When Pt7Ge2B2 (#65) is calculated with DFT (r2SCAN), the nearest neighbours (Pt–B) is 2.19 Å and the nearest neighbours (Pt–Ge) is 2.51 Å.